First-principles data

## Ta2PtS6 in C2/m
r²SCAN+rVV10 results
400–700 nm absorption cross section per volume of a sphere in water in the small-particle limit: 6.5 μm²/μm³
700–1350 nm absorption cross section per volume of a sphere in water in the small-particle limit: 5.0 μm²/μm³

## Y2BiTeO8 in Cmmm
r²SCAN results
400–700 nm absorption cross section per volume of a sphere in water in the small-particle limit: 6.2 μm²/μm³
700–1350 nm absorption cross section per volume of a sphere in water in the small-particle limit: 12 μm²/μm³